Calculated properties

| Crystal | Space group | Theory | Remark | Excess enthalpy over a mechanical mixture of P1 ZnInGaSe3Te and P1 ZnInGaS3Te [meV per atom] |
|---|---|---|---|---|
| ZnInGaSe2STe | P1, No. 1 | AM05 | doubtful: it includes the strain energy of another functional's geometry | 1.736 |